DFT results

With r2SCAN+rVV10, we obtain for a lone Mo adatom on the Ta-alloyed Al(111) surface, with Ta in 25% of top-layer sites (remark: the added element's arrangement is assumed) a dTS(ad–Al), shortest, lowest-barrier hop of 2.66 Å, a vertical distance above the clean surface's outermost atom at the saddle of the minimum-barrier hop of 2.02 Å and a Hirshfeld spin moment (absolute value) of the diffusing adatom at the top of the lowest hopping barrier of 4.17 μ_B.